First-principles data

formula; space group; system; functional; largest on-site spin moment [Bohr magnetons]
monoclinic HfTi2VO8; Cm; +1.5% (001) biaxial strain; PBE+U; 1.054
orthorhombic CoNi2P3; Cmc21; -; DFT (PBE); 0.000